| Formula | Space group | Functional | Electrons per atom (filled shells, Ba 5p) | Band centre from the valence band top (filled shells, Ba 5p) [eV] | Electrons per atom (filled shells, In 5s) | Band centre from the valence band top (filled shells, In 5s) [eV] | Electrons per atom (filled shells, In 5p) | Band centre from the valence band top (filled shells, In 5p) [eV] |
|---|---|---|---|---|---|---|---|---|
| BaInIO6 | P312 | r²SCAN | 5.9 | -9.98 | 0.5 | -4.77 | 0.7 | -3.21 |